DFT results

Q: What does CCSD(T)//ωB97X-D3(BJ) give for the Nb(O)H₂⁺ (rearranged) + H + 2e⁻ channel in the electron ionization of gas-phase Nb(O)H₃ (remark: not checked against measurements; some of this molecule's thresholds have a large triples correction; a ground state's spin is unsure)?
A: The Eth (thermochemical, 0 K) is 10.85 eV.

Q: What does r2SCAN-D4//ωB97X-D3(BJ) give for gaseous GaCpCl2 (name: dichloro(cyclopentadienyl)gallium) (remark: not checked against measurements)?
A: The vertical ionisation energy (VIE) is 9.07 eV, the adiabatic ionization potential with rearrangement of the cation is 8.39 eV, the EA_ad (rearranged anion structure) is 1.56 eV and the vertical electron detachment energy of the rearranged anion is 3.01 eV.

Task: estimate the r2SCAN ΔSCF result for a F–F defect pair (Fᵢ–Fᵢ) in wurtzite GaN (charge -2, atom: N with 4 Ga at 1.87 to 2.05 Å, 2.5 Å from the defect) (remark: such values missed their lab check).
Answer: ΔBE(N 1s) vs. defect-free bulk -2.32 eV, N 1s BE shift due to initial-state effects, relative to the perfect lattice -2.40 eV and ΔEB(N 1s) due to final-state effects (vs. the pristine host) 0.08 eV

Task: estimate the B2GP-PLYP-D3(BJ)//ωB97X-D3(BJ) result for the loss of NH₃ from HfCl₂(NH₃) to give HfCl₂ in the gas phase (remark: not checked against measurements; spin-contaminated).
Answer: D_0 0.83 eV

Task: estimate the DFT-PBEsol result for LuRhGe (Pnma) (r2SCAN structure, axes b < a < c).
Answer: areal ballistic conductance for transport normal to the (111) plane 0.347 ×10¹⁵ S/m²

Q: What does DFT (r2SCAN) give for an O atom (bonded to 1 In, 1 Ga and 1 Zn; 2.49 Å from the defect) at an O vacancy holding one H (charge +1; as H on metal; the missing O was bonded to 2 In, 1 Ga and 1 Zn; nearest metals Zn at 2.1 Å, Ga at 2.2 Å, In at 2.6 Å, In at 2.7 Å and Ga at 3.3 Å) in amorphous InGaZnO4 of low density (4.75 g/cm³) (remark: not checked against measurements; a learned potential made the glass; without the cell's charged background, about 0.2 eV higher per unit of positive charge; with the core hole its sign may differ)?
A: The initial-state ΔBE(O 1s) vs. the O mean in the defect-free film is -0.25 eV and the initial-state O 1s core-level binding energy shift relative to the same atom in the defect-free structure is 0.33 eV.

Q: What does r2SCAN+rVV10 give for the reaction H(surface) + HF(g) → F(surface) + H2(g) on Si₀.₅Ge₀.₅(100)-(2×1), initially with one H on each dimer atom, in which 1.6 H per nm² have been swapped for F (lateral cell area of 1.23 nm²) (remark: this method missed its lab check on metals; one random arrangement of the alloy)?
A: The cumulative average reaction energy up to this coverage, starting from zero is -1.04 eV and the mean reaction energy between 0.8 nm⁻² and this coverage is -1.06 eV.

Task: estimate the DD-PBE0 on HSE06 geometries result for a N–Mg defect pair (N_{O}–Mg_{Si}) in low quartz (SiO₂) (q = 0, S = 1/2, approximately C1 symmetry).
Answer: total magnesium spin population 0.00 electrons, total nitrogen spin population 0.75 electrons, total oxygen spin population 0.23 electrons and total silicon spin population 0.02 electrons

Q: What does PBEsol ΔSCF on r2SCAN+rVV10 geometries give for a Ti atom (in Br3Ti; bonded to 3 Br, and to Ru and 2 Al of the surface) of reacted TiBr4 (split into Br3Ti (on Al and Ru) and Br (on Ru)) on clean (110) surface of RuAl (surface concentration Γ = 1.00 nm⁻²) (remark: not checked against measurements; other products may be lower; less sure for a transition metal in a compound)?
A: The ΔBE(Ti 2p3/2) vs. Ti bonded to 4 Br in gas-phase TiBr₄, after adding the work function Φ of the adsorbate-free surface is -4.48 eV.

Q: What does scalar-relativistic CCSD(T) give for an isolated pair of neutral F and Ru atoms (lowest electronic state found, head-on collision, by centre-of-mass energy) (remark: not checked against measurements)?
A: The r_min(E = 1000 eV) is 0.4613 Å and the r_min(E = 3000 eV) is 0.3015 Å.

Q: What does r2SCAN+rVV10 give for one Ar atom in amorphous Si3N4 (at one cell's lowest site, centred 2.55 Å from the nearest atom of the undisturbed glass, closest contact Ar to N 2.68 Å, at rest) (remark: a learned potential made the glass)?
A: The net Bader charge of the argon atom is -0.04 e, the displacement of the most displaced atom of the amorphous host is 0.13 Å and the distortion energy of the glass matrix is 0.17 eV.

Task: estimate the DFT (r2SCAN) result for Si vacancy in ScSi (Cmcm).
Answer: relaxation volume V_rel calculated with a supercell of 96 lattice sites -2.0 Å³

Task: estimate the r2SCAN+rVV10 result for Cl on Se's site in free-standing monolayer InSe.
Answer: preferred charge state when the Fermi level lies at the middle of the band gap 1 e

Q: What does RPBE on rescaled PBEsol geometries give for the step edge parallel to [011] between (100) terraces of TiN (Fm-3m) (unreconstructed single-layer step, vicinal (9 -1 1) surface, terrace width 13.4 Å, most stable edge termination in PBEsol at mid-range chemical potentials, lowest-coordinated atom 3-fold N, excess of 0.5 N atoms per period relative to bulk plus terraces) (remark: such dipoles came out smaller than the few measured ones)?
A: The step dipole per period along the edge (positive values lower the work function) is -0.640 D.

Task: estimate the CCSD(T)//ωB97X-D3(BJ) result for the gas-phase addition of H₂ to MoOCl₄ to form MoH(OH)Cl₄ (remark: not checked against measurements).
Answer: ΔHr(T = 298 K) 81.0 kJ/mol

Q: What does HSE06 (partly with r2SCAN force constants) + T-matrix and Boltzmann transport give for Pd at the Si position (Pd_{Si}) in 3C-SiC (F-43m) (charge +2, defect conc. 1E20 cm-3, w/o free-carrier scattering) (remark: the same calculation in r2SCAN missed its lab check on dopants that give free carriers; the defect's scattering is probably a little low; may not be converged in the phonon mesh; from a small supercell, whose images affect the defect strongly)?
A: The kL (T = 300 K, boundary scattering length 20 nm) is 30.3 W/(m·K), the kL (T = 300 K, boundary scattering length 100 nm) is 65.8 W/(m·K) and the kL (T = 300 K, boundary scattering length 1000 nm) is 105 W/(m·K).